Simulation summary

We ran r²SCAN on Ac3 O3 Sb1 (space group Pnma) and found that its formation energy is -3.02 eV/atom.
We ran isotropic Eliashberg theory in PBEsol on Nb4 Ni1 Zr4 (space group Cmcm) (remark: relaxed again into space group Fmmm) and found that its superconducting temperature by isotropic Eliashberg theory is 11.6 K.
We ran HSE on GaAl(H2S)BrCl5·H2O (space group P1) and found that its theoretical least direct gap is 5.35 eV.
We ran HSE06, with r2SCAN's spin-orbit correction on Ba3 P2 S8 (space group P2_1/c) and found that its theoretical band gap in the photodiode is 3.22 eV.
When F3 Mg1 N1 Zn2 (space group P4/mmm) is calculated with r2SCAN, without spin-orbit coupling, over all directions, the electron effective mass is 0.32 m_e.
When HgS (space group Pnma) (temperature: 900, carriers: electrons, doping: 19) is calculated with AMSET, without screening, in r2SCAN with spin-orbit coupling, the mobility of electrons at 900 K by AMSET is 9 cm²/(V s), the Seebeck coefficient with 10¹⁹ electrons per cm³ at 900 K by AMSET is -458 μV/K and the peak power factor with electrons at 900 K by AMSET is 13.5 μW/(cm K²).
When Ag2 Al7 (space group P-31m) is calculated with r²SCAN, the volume is 16.2 Å³/atom.
We ran r2SCAN+rVV10 on Cr3S4-type Co3Se4 and found that its formation energy is -0.32 eV/atom. Experiment gives Co0.75Se (alloy, γ) a formation enthalpy of -54.5 kJ/mol, or -0.323 eV/atom (298.15 K, recalculated from 700 K with estimated heat capacity, electrochemical cell EMF).
When Bi1 In1 S2 (space group C2/m) is calculated with r2SCAN+rVV10, the density is 6.26 g/cm³, the energy above competing phases is 15 meV/atom, the cohesive energy is 3.40 eV/atom and the states at Fermi level is 0.10 per eV per atom.
We ran r²SCAN on Nb4CoGe (space group P4/mcc) and found that its theoretical band gap is 0.00 eV.
When Mn2 O7 Sb2 (space group P3_1) is calculated with r2SCAN+U, the shear modulus is 75 GPa and the Young's modulus is 190 GPa.
When Nb1 O5 V1 (space group P2_1/c) is calculated with r2SCAN+U+rVV10, the lowest optical vibration is 39 cm⁻¹, the highest vibration at Γ, with the longitudinal shift is 1044 cm⁻¹ and the width of negative permittivity between 770 and 1250 cm⁻¹ is 187 cm⁻¹.